Calculated properties

| Crystal | Symmetry | System | Method | Surface energy [J/m2] |
|---|---|---|---|---|
| PtS | P42/mmc | (100) surface, ending in half a plane of PtS2 over Pt | DFT-r2SCAN | 1.10 |
| Ho3GaO6 | Cmc21 | (110) surface, ending in O over Ho | DFT-r2SCAN | 1.17 |
| BaAgTeF(101) | P4/nmm, no. 129 | Te termination above AgF | r2SCAN+rVV10 | 0.64 |
| Cs3Bi2Br9 | P-3m1 | (10-10) surface, ending in half a plane of CsBr over 2 Br | r2SCAN+rVV10 | 0.18 |
| LaNi2P2(103) | I4/mmm, no. 139 | Ni termination above P | DFT-r2SCAN | 0.86 |
| wurtzite MgTe | P63mc | (10-10) surface, ending in MgTe over MgTe | r2SCAN+rVV10 | 0.43 |
| CuAu-ordered copper indium diselenide(001) | - | a half-occupied layer of Cu termination above Se | r2SCAN+rVV10 | 0.40 |
| PdAg2S | Cmcm | (100) surface, ending in Ag over PdS | DFT-r2SCAN | 0.85 |
| Zr4GeSi(101) | P4/mcc, no. 124 | 2 Zr termination above GeSi | DFT-r2SCAN | 2.02 |
| Ca4MgTe5(0001) | R-3m, no. 166 | a half-occupied layer of Mg termination above Te | r2SCAN+rVV10 | 0.63 |
| bismuth pentafluoride (BiF5) | I4/m, no. 87 | (210)-oriented surface, 2 F (out of BiF5) termination above BiF3 (out of BiF5) and BiF5 | r2SCAN+rVV10 | 0.18 |
| K3Zr(SO4)F5·H2O(011) | P21/c, no. 14 | H termination above K2F2 (out of K2O2F3), F (out of FH), O, a half-occupied layer of Zr2H2, F, K, H (out of FH), O2F (out of K2O2F3), FH and O | DFT-r2SCAN | 0.32 |
| ZrNi4As2(211) | P42/mnm, no. 136 | Ni termination above NiAs | DFT-r2SCAN | 1.52 |
| U2Co2In(100) | P4/mbm, no. 127 | U termination above Co | DFT-r2SCAN | 1.52 |
| Ta10Ga6C | P-31m | (10-11) surface, ending in Ta over TaGa | DFT-r2SCAN | 2.59 |
| SrAlNbO5(10-2) | C2/c, no. 15 | 2 O termination above SrAlNbO | DFT-r2SCAN | 1.16 |
| Ho5Sb3(10-11) | P63/mcm, no. 193 | a half-occupied layer of Ho termination above Sb | r2SCAN+rVV10 | 1.27 |
| Sc2TeS2(001) | Immm, no. 71 | a half-occupied layer of Te termination above Sc | r2SCAN+rVV10 | 0.71 |
| rock salt lead telluride(210) | - | a half-occupied layer of PbTe termination above PbTe | r2SCAN+rVV10 | 0.46 |
| Sr2Cr3O8(010) | P-1, no. 2 | O termination above O and Sr | r2SCAN+U | 0.76 |
| RbYbS2(10-11) | R-3m, no. 166 | a half-occupied layer of S termination above a half-occupied layer of Yb, a half-occupied layer of S and Rb | r2SCAN+rVV10 | 0.71 |
| CdGeN2 | I-42d | (110) surface, ending in N over CdGe | DFT-r2SCAN | 1.66 |
| BaMnBiF(103) | P4/nmm, no. 129 | Ba termination above MnBiF | r2SCAN+rVV10 | 0.74 |
| Ti3W(20-3) | P21/m, no. 11 | Ti (out of Ti3W) termination above Ti2W (out of Ti3W) and Ti3W | DFT-r2SCAN | 2.08 |
| NiGa2Se4 | P-3m1 | (0001) surface, ending in Se over Ga | r2SCAN+rVV10 | 0.13 |
| La2Si3O9(001) | C2/m, no. 12 | a half-occupied layer of O termination above 2 O and Si | DFT-r2SCAN | 0.99 |
| Pt2PdAl | Fmmm | (010) surface, ending in half a plane of Pt over Pt | DFT-r2SCAN | 2.06 |
| tellurium tetrafluoride (TeF4) | P212121, no. 19 | (102)-oriented surface, F termination above 2 F, F and Te2F3 | r2SCAN+rVV10 | 0.29 |
| YMn6Ge6(10-11) | P6/mmm, no. 191 | a half-occupied layer of Y termination above Ge | DFT-r2SCAN | 1.54 |
| TiRh3(110) | Pm-3m, no. 221 | a half-occupied layer of Rh termination above TiRh | DFT-r2SCAN | 2.56 |
| Ba2HoInSe5(100) | Cmc21, no. 36 | a half-occupied layer of Ba2HoInSe5 termination above Ba2HoInSe5 | r2SCAN+rVV10 | 0.84 |
| Ba2As | I4/mmm | (001) surface, ending in Ba over As | r2SCAN+rVV10 | 0.50 |